Computed values

According to ωB97M-V/SMD//B3LYP-D4, the aqueous cleavage of the Si-Si bond of Si(OH)3-Si(SiH3)2GeH3 (a cluster model of SiGe) by HF (3 further explicit waters, etchant at 1 mol/L, associative path) (remark: this method missed its lab check; the change with temperature is unreliable) has a Gibbs free energy barrier at 80 °C (largest rise from the reactants or any preceding minimum) of 60.1 kJ mol⁻¹ and a base-10 logarithm of the per-bond Eyring rate in s⁻¹ at 80 °C and an etchant concentration of 1 mol L⁻¹ of 4.0. At the harmonic transition-state theory on RPBE//rev-vdW-DF2 level, the reaction MoO2(acac)2* → MoO(acac)2* + O* on Mo(110) precovered with 9.1 NH per nm² (1.75 nm² cell, acac: acetylacetonate) (remark: the layer has a lower arrangement that the search missed; the barrier may be too high, as the path starts above the reactants' lowest state; the layer rearranges into a higher form than its reference, and a lower one may exist; any barrier to entering the layer is left out; may be too fast, as any rise to the separated fragments isn't counted) shows a log10(s_r) at 300 °C, with s_r the reactive sticking coefficient without blocking by the layer of -23.6. At the PBEsol on HSE06 geometries level, the Mg–N complex (MgSi–NC) in 4H-SiC (4H polytype, charge 0, spin 1/2, on the hexagonal site of C and the quasi-cubic site of Si, about C1 symmetry, nucleus: Si with 4 C at 1.85 to 1.89 Å, 1.85 Å from the atom with the most spin) shows a spin-up minus spin-down electron count in the atom's Voronoi cell of 0.005 electrons. According to LAK on r2SCAN geometries, a Zn atom (bonded to 4 O; 2.44 Å from the defect) at an O vacancy (charge +2; the missing O was bonded to 1 Ga and 3 Zn; nearest metals Ga at 2.1 Å, Zn at 2.2 Å, Zn at 2.3 Å, Zn at 2.4 Å and Zn at 3.7 Å) in amorphous Ga-Zn oxide (Ga:Zn = 1:1) (remark: such values missed their lab check; a learned potential made the glass) has a C_Q (e²qQ/h) of ⁶⁷Zn of 44.9 MHz. According to HSE06 ΔSCF on r2SCAN+rVV10 geometries, a surface Al atom (bonded to 3 O and Cl, and to O of the adsorbate; 1.8 Å below the adsorbate-free surface's top heavy atom) beside the adsorbed product of the step O-H* + AlMe2(OiPr) → O-AlMe(OiPr)* + CH4 on α-Al2O3(0001) chlorinated to 5.1 terminal Cl and 5.1 bridging OH per nm² (coverage 0.73 × 10¹⁴ cm⁻²) (remark: its lab check passed, but had no case like this; its calibration, in a metal, may not carry over; the product may have lower forms) has a binding energy E_b of the aluminum 2p3/2 level with respect to the vacuum level of the surface without adsorbates (calibrated to one measured line) of 81.69 eV. According to LAK on r2SCAN geometries, a Ga atom (bonded to 5 O; 3.71 Å from the defect) at an O vacancy with one H 2.4 Å away (charge -1; as H on metal; the missing O was bonded to 4 Ga; the metals nearest to the vacant site are Ga at 1.2 Å, Ga at 1.5 Å, Ga at 3.2 Å, Ga at 3.4 Å and Ga at 3.4 Å) in am-Ga2O3 (remark: such values missed their lab check; a learned potential made the glass; metals trap two of the electrons) has a quadrupole interaction constant C_Q of the ⁷¹Ga nucleus of 7.4 MHz. At the LDA level, a bilayer of MoSiGeN4 (N-Si-N-Mo-N-Ge-N from the bottom) on WSi2N4 midway between AbBcBbA BcCaCcB and AbBcBbA CaAbAaC stacking (stacking listed bottom to top, anions in uppercase, layers strained to a common in-plane lattice constant) (remark: not checked against measurements) shows an energy relative to AbBcBbA BcCaCcB stacking of 10.78 meV per unit cell, an interlayer gap Δz between the interfacial atomic planes of 3.101 angstrom and a potential step (top vacuum minus bottom vacuum) of -563.4 mV. At the PBEsol on HSE06 geometries level, interstitial Rh in wurtzite GaN in P63mc (charge +1, spin 1, about C3v symmetry, nucleus: Ga with 4 N at 1.92 to 2.02 Å and 1 Rh at 2.60 Å, 2.6 Å from the atom with the most spin, mean of 3 alike) shows an e²qQ/h for ⁶⁹Ga of -17.7 MHz and a spin-up minus spin-down electron count in the atom's Voronoi cell of -0.002 electrons. At the DD-PBE0 on HSE06 geometries level, the Cd–vacancy complex (CdGa–VP) in 3C-GaP (charge +1, spin 1/2, about Cs symmetry, nucleus: Ga with 4 P at 2.36 to 2.39 Å, 3.7 Å from the atom with the most spin, mean of 2 alike) (remark: this charge is never the stable one) shows a spin-up minus spin-down electron count in the atom's Voronoi cell of 0.007 electrons. At the PBEsol on HSE06 geometries level, a Fe atom occupying a Mg lattice site (FeMg) in MgO in Fm-3m (charge 0, spin 2, about C2h symmetry, nucleus: O with 5 Mg at 2.06 to 2.10 Å and 1 Fe at 2.15 Å, 2.15 Å from the atom with the most spin, mean of 4 alike) shows an isotropic hyperfine interaction with the oxygen-17 nucleus of -10.4 MHz, an anisotropic ¹⁷O hyperfine coupling constant b (A∥ = a + 2b) of -2.09 MHz, an eQV_zz/h at the ¹⁷O nucleus of -0.94 MHz and a spin-up minus spin-down electron count in the atom's Voronoi cell of 0.063 electrons. According to HISS, a Ni atom occupying a Ti lattice site (NiTi) in anatase TiO2 (total spin moment of 1 μB in the -1 charge state and 2 μB in the -2 charge state) (remark: a lower electronic state was found; such values missed their lab check) has a Franck–Condon shift d_FC in charge state -1, from the geometry of charge state -2 of 1.38 eV, a Huang–Rhys factor in charge state -1, starting from the geometry of charge state -2 of 22, an effective vibrational energy ħΩ of the charge -1 state along the -1/-2 configuration coordinate of 58 meV, a Franck–Condon shift d_FC in charge state -2, from the geometry of charge state -1 of 1.38 eV, a Huang–Rhys factor in charge state -2, starting from the geometry of charge state -1 of 28 and an effective vibrational energy ħΩ of the charge -2 state along the -1/-2 configuration coordinate of 44 meV. According to r2SCAN+rVV10 on rescaled rev-vdW-DF2 geometries, bulkward diffusion of H at tetragonal-phase MoSi2(110) (Mo/Si termination) (θ_H = 1.9 atoms/nm², lowest surface minimum → lowest subsurface minimum ≤ 2.15 Å deep) (remark: not checked against measurements) has an overall barrier height excluding zero-point energy of 1.39 eV.